Computed values

compound & space group & system & method & result \\
\hline
monoclinic ordered In$_{0.5}$Al$_{1.5}$O$_{3}$ & Pm & - & DFT (r2SCAN) & hole conductivity effective mass (directional harmonic mean) 2.858 m₀ \\
tetragonal ordered Cd$_{0.2}$Zn$_{0.8}$Se & I$\bar{4}$m2 & under biaxial strain of -1.2% in the (001) plane & DFT-PBE & hole conductivity effective mass (directional harmonic mean) 0.205 m₀; strain energy E$_{s}$ 1.685 meV/atom; direction-averaged in-plane stress σ$_{ip}$ (positive for tension) -0.816 GPa \\